Computed values

crystal & case & functional & remark & result \\
\hline
bare W(110) surface & reaction [C6H6N]* + HfI4 → I* + [C6H6N]HfI3* at a full inhibitor layer of aniline (bound by aniline → C6H6N* + ½ H2; 2.7 per nm²), 1.48 nm² supercell & r2SCAN+rVV10 & not checked against measurements; the top may be a constrained point on the way into the layer & ΔE‡ relative to the separated reactants -0.82 eV \\
amorphous HfO$_2$ with 6.7 OH per 100 Å² of surface & reaction MoOCl4 → MoOCl3* + Cl*, 1.19 nm² supercell & HSE06-D3(BJ)//r2SCAN+rVV10 & r2SCAN+rVV10 missed its lab check on barriers; a lower path may exist; a proton moves first, over the path's highest saddle; one patch of a glass that a learned potential made; other bonds change too & transition-state energy (relative to the separated reactants, after a proton's move) -2.03 eV \\